First-principles data

compound, space group, case, functional, remark, result
gaseous ReCl, -, name: rhenium monochloride, binary-encounter-Bethe (BEB) theory on Hartree-Fock orbitals with an ωB97M-V threshold, not checked against measurements; its ionization threshold is unsure; Hartree-Fock's electronic state may differ from DFT's; a ground state's spin is unsure, total cross section for ionization by electron impact at 70 eV 8.41 Å²; total cross section for ionization by electron impact at 100 eV 8.01 Å²; total cross section for ionization by electron impact at 200 eV 6.22 Å²; total cross section for ionization by electron impact at 500 eV 3.62 Å²; total cross section for ionization by electron impact at 1000 eV 2.19 Å²
Al substituting for S in free-standing monolayer 2H-WS2, -, -, r²SCAN+rVV10, "a lower bound, as the guest's own compounds aren't counted; not checked against measurements", "E_form of the neutral defect, W-rich, Al reference: fcc bulk 2.97 eV; E_form of the neutral defect, S-rich, Al reference: fcc bulk 4.24 eV"
polar Pca2₁ phase of HfO2 with 6.25 cat.% Si, -, "film orientation (001), biaxial strain -2%, one Hf30Si2O64 SQS, switching path: uniform, via tetragonal", HSE06 on r²SCAN+rVV10 geometries, the tetragonal structure is distorted, computed bandgap (at the transition state) 6.0 eV
the intrinsic stacking fault on (111) in a random diamond-cubic Si0.833Sn0.167 alloy, -, without segregation, HSE06 on r²SCAN geometries, the same calculation in r2SCAN missed its lab check, stacking-fault energy γ_SF 41.8 mJ/m²
OH⁻ attack on Ge(OH)3-H in water leading to Ge–H cleavage, -, "extra explicit waters: 3, etchant: 1 M, mechanism: associative", LC-ωPBE-D3(BJ)/SMD//B3LYP-D4, this method missed its lab check; the change with temperature is unreliable; ωB97M-V's barriers for Ge and SiGe are far above those from measured etch rates, log10(k_Eyring/s⁻¹) per bond at 80 °C with 1 mol/L etchant -3.5
"yttrium- and cerium-doped HfO2 in the nonpolar Pbcn o-phase (6.25% and 3.12% of cation sites, respectively) with a compensating oxygen deficiency of 1.56% of the O sites", -, "zero stress, one Hf29Y2CeO63 special quasirandom structure (SQS)", DFT (PBEsol), not checked against measurements, energy referenced to the polar Pca21 structure 88.6 meV per formula unit
Ti(CH3NCH2)/Al3Ti(110) (Al-terminated), -, -, rev-vdW-DF2, -, net atoms-in-molecules (AIM) charge of the adsorbate -0.58 e; ΔΦ (after minus before adsorption) at one adsorbate per 1.4 nm² -0.45 eV; harmonic ν_max of the adsorbate 2988 cm⁻¹
pristine Mo(110), -, "reaction MoCp2H2 → MoH(C5H5)2* + H* (MoCp2H2 = bis(cyclopentadienyl)dihydridomolybdenum) at a full inhibitor layer of acetylacetone (enol) (bound by Hacac → C5H7O2* + ½ H2; 3.3 per nm²), lateral cell area 1.54 nm², under 10 Pa of gas", transition-state theory on optB88-vdW//r²SCAN+rVV10, "not checked against measurements; a structure isn't fully relaxed; from a constrained structure, not a true saddle; the final products' energy is unknown; the top may be a constrained point on the way into the layer; with estimated vibrations", "log10 of net reaction events per site per second at 150 °C, disregarding competing reactions -61.5; log10 of net reaction events per site per second at 250 °C, disregarding competing reactions -50.0; log10 of net reaction events per site per second at 350 °C, disregarding competing reactions -42.2"
HCN* → CN* + H* on Si-terminated TiSi(210) (b < c < a), -, -, r²SCAN+rVV10//rev-vdW-DF2, the same calculation in rev-vdW-DF2 missed its lab check, activation barrier relative to the adsorbed reactant 1.14 eV; transition-state energy referenced to the vapor-phase reactant -0.78 eV
Hf2Si2O5N2 with an amorphous structure, -, "reaction Si-O + H2O → Si-OH + H-O of one molecule with one Si-O bond, scission of a representative 1.59 Å bond, with 3 O and 1 N around the attacked silicon and 2 Si subtending 171° at the leaving oxygen", transition-state theory on r²SCAN+rVV10, "not checked against measurements; a learned potential made the glass; other bonds change too; the search is unsure in glasses with a metal; the highest of 2 saddles; rough, as the saddle's unstable mode wasn't resolved; the attacked bond doesn't fully break; a higher saddle may lie on the way; no tunnelling or back reaction", reaction rate per bond at 400 °C in equilibrium with a gas reservoir at 1 bar (log10 of the value in s⁻¹) -7.9; reaction rate per bond at 900 °C in equilibrium with a gas reservoir at 1 bar (log10 of the value in s⁻¹) 0.2
an isolated pair of neutral Cl and Mn atoms, -, "lowest electronic state found, spin-unrestricted", scalar-relativistic LDA, unlike r2SCAN's, number of spin-up minus spin-down electrons with the atoms 1 Å apart 2; number of spin-up minus spin-down electrons with the atoms 1.8 Å apart 4
bare W(110), -, "reaction Hf(NMe2)4 → C8H23HfN4* + H* (by C-H scission; Hf(NMe2)4 = tetrakis(dimethylamido)hafnium) at a full inhibitor layer of iodoethane (bound by EtI → C2H4* + I* + ½ H2; 2.7 per nm²), 1.48 nm² cell", r²SCAN+rVV10, "not checked against measurements; the inhibitors move aside, over an unknown barrier", "apparent barrier (transition state vs. separated reactants) 0.50 eV; barrier height measured from the adsorbed state 1.32 eV; change in transition-state energy on inhibition, inhibited minus uninhibited, most favourable site on each surface 4.12 eV; ΔE_r for forming the adsorbed products from the non-interacting reactants -0.16 eV"
hydroxyl-covered monoclinic HfO2(-111) with OH densities of 2.3 nm⁻² (terminal) and 2.3 nm⁻² (bridging), -, "Ru atom (in C8H8O2Ru; bonded to 6 C, and to O of the surface) of the adsorbed product of the step Ru(chd)(CO)3 → Ru(chd)(CO)2* + CO (chd = 1,3-cyclohexadiene), surface coverage 0.76 nm⁻²", r²SCAN ΔSCF on r²SCAN+rVV10 geometries, not checked against measurements; the product may have lower forms; less sure for a transition metal in a compound, core-level Ru 3d5/2 binding-energy shift (relative to Ru bonded to 7 C in gaseous Ru(chd)(CO)3) -1.12 eV; initial-state part of the Ru 3d5/2 shift (relative to Ru bonded to 7 C in gaseous Ru(chd)(CO)3) -0.26 eV; final-state (screening) part of the Ru 3d5/2 shift (relative to Ru bonded to 7 C in gaseous Ru(chd)(CO)3) -0.86 eV
Mo4 adsorbed on single-layer 1T-PtSe2, -, "lowest total energy among the structures sampled, no cluster-surface reaction", r²SCAN+rVV10, "this method missed its lab check; rests on an intact structure that is metastable against reacting with the surface; the heaped form may be barely stable, or a saddle", per-atom dissociation energy of the supported cluster into isolated adatoms 1.43 eV; energy to remove one atom from the cluster as an isolated adatom 1.94 eV; formation energy per atom with respect to bulk metal 2.93 eV; cluster binding energy per atom with respect to atoms in vacuum (> 0 if bound) 3.05 eV; ΔE of fission into supported clusters of size 2 and 2 2.82 eV
the gas-phase addition MoOF4 + N2H4 → Mo(NH2NH)(OH)F4, -, -, r²SCAN-D4//ωB97X-D3(BJ), not checked against measurements, enthalpy of the singlet transition state relative to the separated reactants at 298 K 31.2 kJ/mol
Cl-covered Si(001)-2×1, -, "reaction GeH4(g) + Cl* → GeH3* + HCl(g) (exchange with a surface group; the two bonds swap partners) at a surface Si atom, 2.36 nm² cell", ωB97M-V//r²SCAN+rVV10 with a CCSD(T) cluster correction, not checked against measurements; includes a rearrangement after desorption, "overall activation energy, largest rise from any state to a later one, with desorption included 1.99 eV"
MoNi3, Pmmn, "(111) top surface, current along [10-1], single crystal with fully diffuse surfaces, with the a axis shorter than b", r²SCAN + a Boltzmann size-effect model, not checked against measurements; its bulk resistivity comes from a calculation that missed its lab check, resistivity at 295 K for a film thickness of 5 nm 78.8 uOhm cm; resistivity at 295 K for a film thickness of 10 nm 64.9 uOhm cm; resistivity at 295 K for a film thickness of 20 nm 57.7 uOhm cm
surface step AlH(CH3)2* + IrCl(CO)3* → AlH(CH3)2Cl* + Ir(CO)3* on the Al/Ir-terminated (110) face of IrAl, -, -, optB88-vdW//rev-vdW-DF2, this method puts whole depositions too far uphill; a bond is so stretched that an adsorbate may be little more than its pieces, "reaction energy relative to isolated adsorbed species, without coadsorbate interactions -0.80 eV"
the gas-phase dissociative electron attachment e⁻ + Te(SiH3)Cl → Te(SiH3)⁻ + Cl, -, -, r²SCAN-D4//ωB97X-D3(BJ), not checked against measurements, thermochemical threshold at 0 K 0.14 eV
bare Ru(0001) surface, -, "C atom (in C9H9O3Ru; bonded to 3 C and Ru, and to Ru of the surface) of the adsorbed product of the step Ru(dmbd)(CO)3 → C9H9O3Ru* + H* (Ru(dmbd)(CO)3 dissociates at a C-H bond of one of the diene's methyls; dmbd = 2,3-dimethylbutadiene), surface coverage 0.99 nm⁻²", r²SCAN ΔSCF on r²SCAN+rVV10 geometries, "its lab check passed, but had no case like this; the product may have lower forms", "C 1s core-level binding energy (CLBE, Fermi-level reference, aligned to one measured peak) 285.03 eV"
amorphous In-Ga-Zn oxide (In:Ga:Zn = 1:1:2), -, "Zn atom (bonded to 4 O; 2.35 Å from the defect) at an O vacancy holding one H (charge -1; as H on metal; the missing O was bonded to 1 In, 1 Ga and 2 Zn; nearest metals In at 1.7 Å, In at 2.1 Å, Zn at 2.2 Å, Ga at 2.7 Å and Zn at 3.2 Å)", DFT (r2SCAN), "not checked against measurements; a learned potential made the glass; metals trap two of the electrons, and in HSE06 such forms are almost never as stable as charge +1; includes a lasting rearrangement of the glass; without the cell's charged background, about 0.2 eV higher per unit of positive charge; with the core hole its sign may differ", "initial-state Zn 1s binding energy relative to the average for zinc in the defect-free film 0.09 eV; Zn 1s binding energy shift without final-state effects, relative to the same atom in the absence of the defect 0.29 eV"
the reaction MoON* → MoO* + N* on Mo/N-terminated β-Mo2N(001), -, -, harmonic transition-state theory on RPBE//rev-vdW-DF2, -, "log10 of the forward rate constant in s⁻¹ at 200 °C 1.1; log10 of the forward rate constant in s⁻¹ at 300 °C 3.2; log10 of the forward rate constant in s⁻¹ at 400 °C 4.7; log10 k_b (s⁻¹ per site, unit coverages) at 300 °C 5.8"
4H-SiC, "P63mc, No. 186", "complex formed by O at an interstitial site and a C-on-Si antisite defect (O(i)–C(Si)), 4H, q = 0, Si site (4 × C at 1.88–1.89 Å) + C site (4 × Si at 1.88–1.90 Å)", DFT (r2SCAN), -, Bader charge on a single C atom at 2.6 Å from the defect centre -2.01 e; Bader charge on a single Si atom at 2.6 Å from the defect centre 2.71 e; Bader charge on a single C atom at 2.8 Å from the defect centre -2.76 e; Bader charge on a single C atom at 3.0 Å from the defect centre -2.70 e; Bader charge on a single C atom at 3.4 Å from the defect centre -2.75 e; Bader charge on a single Si atom at 3.5 Å from the defect centre 2.71 e
"InGaZnO4 (amorphous, quench rate = 3 K/ps)", -, "O atom (bonded to 1 Ga and 2 Zn; 3.63 Å from the defect) at an O vacancy holding two H (charge +2; as one H on metal and a hydroxyl; the missing O was bonded to 3 In and 1 Zn; nearest metals In at 2.1 Å, In at 2.1 Å, In at 2.6 Å, Zn at 2.7 Å and Ga at 3.2 Å)", HSE06 on r²SCAN geometries, such values missed their lab check; a learned potential made the glass, ¹⁷O quadrupolar coupling constant C_Q 5.19 MHz
interstitial Rh atom in organosilicate glass (SiCOH) with CH3:Si = 1:1, -, "charge state -1, E_F at midgap, averaged over the lowest-energy site of each cell", DD-PBE0 on r²SCAN geometries, not checked against measurements; the glass is a bond-switching model, E_sol (ref. free Rh atom) 1.29 eV
acetone adsorbed on bare RuO2(110), -, "coverage 0.85 × 10¹⁴ cm⁻², molecular state", r²SCAN+rVV10, the slab's magnetism is unchecked; the slab's magnetism is probably much exaggerated, minimum O-Ru distance between adsorbate O and surface Ru 2.11 angstrom; largest change in d(C–O) from the free to the adsorbed molecule 0.021 angstrom; largest-magnitude change in C-C bond length on adsorption (signed) -0.020 angstrom; largest change in d(C–H) from the free to the adsorbed molecule 0.014 angstrom
gaseous SiMe2I2, -, name: diiododimethylsilane, PBE0-D3(BJ)//ωB97X-D3(BJ), not checked against measurements, ionization energy without geometry relaxation 8.92 eV; adiabatic ionization potential with rearrangement of the cation 8.66 eV; electron affinity E(optimized neutral) − E(optimized anion) 0.83 eV; VDE of the anion 2.22 eV
"lanthanum and yttrium co-doped monoclinic ZrO2 (P21/c) on 3.12% and 3.12% of cation sites respectively, with 1.56% of O sites vacant for charge compensation", -, "zero stress, one Zr30LaYO63 special quasirandom structure (SQS)", HSE06 on r²SCAN+rVV10 geometries, not checked against measurements, computed bandgap (counting any defect levels) 4.9 eV
2H-WS2 (space group P63/mmc) with Ta replacing 4.17% of the W atoms (7.7×10²⁰ cm⁻³), -, "layered bulk, neutral dopants in a periodic supercell, undoped r2SCAN+rVV10 lattice parameters, without SOC", HSE06 on r²SCAN+rVV10 geometries, this method missed its lab check, "m_opt (pristine host, rigid-band model, equal hole density) 0.740 m_0; unscreened plasma energy of the undoped host in the rigid-band approximation at the same hole concentration 1.19 eV"
"AlN(10-10), with one OH on each top Al and one H on each top N", -, "Cl atom (no bond to the surface; accepting an H bond from N, accepting 2 H bonds from O) of reacted SiCl4 (split into Cl3Si (on O) and Cl (with no bond to the surface)), coverage 1.08 per nm²", HSE06 ΔSCF on r²SCAN+rVV10 geometries, "not checked against measurements; the surface is metastable, as it has a lower form; other products may be lower", Cl 2p3/2 BE shift (reference: Cl attached to Si in SiCl4 vapor) -4.51 eV
solid Ga2(C6H14N3)2(Et)4, -, "molecular crystal in the P-1 structure, primitive cell of 1 formula unit", rev-vdW-DF2, -, ρ_calc 1.361 g/cm³
wurtzite Al0.75Sc0.25N containing 8.33 at.% gallium relative to total cations, -, "zero external stress, random alloy modelled by one Al32Sc12Ga4N48 SQS, no domain walls", DFT-LDA, not checked against measurements, "piezoelectric coefficient e33 2.33 C m⁻²; piezoelectric coefficient e31 -0.75 C m⁻²; piezoelectric coefficient e15 -0.30 C m⁻²; clamped-film piezoelectric coefficient e31,f -2.06 C m⁻²"